Computed values

Q: What does Meep, on r2SCAN give for TaTe₅ [Cmcm, no. 63]?
A: The ER of the wire-grid polarizer (WGP) at 365 nm is 26.2 dB and the TM transmittance of the wire-grid polarizer at 365 nm is 65 %.

Task: estimate the Meep, on r2SCAN result for Ta2MnAl3 [P63/mmc].
Answer: ER of the wire-grid polarizer (WGP) at 365 nm 31.5 dB and TM transmittance of the wire-grid polarizer at 365 nm 65 %